DFT results

[r²SCAN+rVV10] metal-ferroelectric-metal stack of (001)-oriented Pca2_1 Hf0.5Zr0.5O2 and Si-terminated CoSi2(001) at zero bias, 8 cation planes thick, ordered alloy, fluorite-type CoSi2 strained to fit the film, abrupt single-domain model, polarization counted from cubic fluorite, with 1/2 H added for each outermost cation at its top interface, polarized away from the top interface (remark: not checked against measurements; the electrode is strained by up to 5.1%; includes any change in the interface's reconstruction): ΔE relative to the stoichiometric interface, H2 reference at 0 K, uncorrected = -0.53 eV per H added
[PBEsol on r²SCAN+rVV10 geometries] ferroelectric o-phase (Pca21) Hf0.5Zr0.5O2 (001) layer between two grounded N-terminated TiN (111) contacts, 8 cation layers thick, ordered alloy, rock-salt TiN strained to match the film, abrupt interfaces, single domain, polarization referenced to cubic fluorite, 1/2 extra H per outermost cation at the top interface, polarization pointing away from that interface (remark: not checked against measurements; an electrode reconstructed; an electrode reconstructed in the reference capacitor; includes any change in the interface's reconstruction): ΔE relative to the stoichiometric interface, H2 reference at 0 K, uncorrected = -1.32 eV per H added